First-principles data

[DFT-HSE06] MgZnSe2 (Aem2): ΔE relative to the I-42d configuration = -0.045 meV atom⁻¹
[DFT-r2SCAN] tetragonal AgInTe2 (P-4m2): ΔE relative to the I-42d configuration = 9.722 meV atom⁻¹
[DFT-PBEsol] MgGeP2 (P-4m2): ΔE relative to the I-42d configuration = 67.36 meV atom⁻¹
[DFT-HSE06] triclinic CuInS2 (P1) (remark: doubtful: it includes the strain energy of another functional's geometry): ΔE relative to the I-42d configuration = 40.15 meV atom⁻¹